We ran r2SCAN on Hf on a lattice site (Hf<sub>Rh</sub>) in cubic Rh (elemental rhodium) (Fm-3m, #225) and found that its ΔV<sub>rel</sub>, 216-site supercell is 5.9 Å³, its minimum interatomic distance between the defect atom and Rh is 2.72 angstrom and its QTAIM charge of the Hf defect atom is 1.77 e.